Calculated properties

PBEsol at r2SCAN's lattice gives a carbon-for-nitrogen substitution paired with a beryllium-for-boron substitution in c-boron nitride (charge 0, C3v symmetry) a mean distance from C to 3 B neighbours (for the defect's C) of 1.548 Å and a mean distance from Be to 3 N neighbours (for the defect's Be) of 1.594 Å.